First-principles data

Crystal; Symmetry; Case; Method; a-axis lattice constant [Å]; Lattice parameter b [Å]; Cell parameter along the c axis [Å]; Mean distance between the dopant and its 4 nearest neighbours [Å]; Volumetric strain based on volume per atom [%]
scandium gallium aluminum nitride (ScGaAl2N4); Pm; silicon incorporated on the aluminum sublattice (site 2 of 2), sublattice concentration 1/8; DFT-PBEsol; 5.130; 3.206; 5.605; 1.784; -0.367